DFT results

With WC, we obtain for hexagonal RuGa2Al6 (P-62m) (remark: doubtful: it includes the strain energy of another functional's geometry) an enthalpy of formation of -0.20 eV per atom.